Simulation summary

rev-vdW-DF2 gives SrBaPBr (R3m) an atomic volume of 34 Å³/atom.
PBEsol+U predicts that δ-ULu6O12 has an atomic volume of 13 Å³/atom.